[r2SCAN meta-GGA] rhombohedral Ag3Cu (R-3m): density of states within about 0.2 eV of the Fermi energy = 0.263 states/eV per atom
[DFT (PBEsol)] cubic TiCoNiGa (F-43m) (remark: without LO-TO splitting): highest Γ-point phonon frequency = 263 cm-1
[rev-vdW-DF2] HfTi2In (P4/mmm), Zn substituting for In, 1 in 8 (remark: doubtful: it includes the strain energy of another functional's geometry): energy of substitution = 0.16 eV
[HISS] tetragonal Fr2MgF4 (I4/mmm), (100) face, thickness t = 4.2 Å (remark: doubtful: it includes the strain energy of another functional's geometry): surface energy per unit area = 0.27 J m⁻²